Computed values

| formula | symmetry | case | method | remark | highest zone-center phonon frequency [cm-1] |
|---|---|---|---|---|---|
| KNaTiF6 | P312 | +3% biaxial strain in the (10-10) plane, other dimensions held | DFT-r2SCAN | without LO-TO splitting | 587 |
| Ir$_{2}$Sc$_{3}$YMg$_{4}$ | Amm2, #38 | - | DFT-PBEsol | without LO-TO splitting | 258 |
| Sr3Sc4O9 | R-3 | - | DFT-r2SCAN | without LO-TO splitting | 754 |
| He | Pm-3n | - | HSE06+D3 | doubtful: two programs disagree under rVV10; without LO-TO splitting | 79 |
| ZnGaLa | C2/m, #12 | - | DFT-PBEsol | without LO-TO splitting | 203 |
| rhombohedral GaLaO$_{3}$ | - | -3% uniaxial strain along [0001] | DFT-PBEsol | without LO-TO splitting | 707 |
| Sn$_{3}$FeRe$_{2}$ | Cmmm, #65 | - | DFT-HSE06 | doubtful; without LO-TO splitting | 277 |
| Bi$_{2}$Co$_{2}$VTi | P$\bar{4}$m2, #115 | on the lattice of TiVCo2Sb2 | PET-OMat-S (machine-learned potential) | without LO-TO splitting | 273 |